Calculated properties

## AgBa2CuSb2 (P-6m2, no. 187), uniaxial [11-20] strain of +1%
HSE results
calculated band gap: 0.4 eV

## HfTiVTa2C5 (Pm), +0.8% biaxial strain in the (001) plane
r²SCAN results
volume: 11 Å³/atom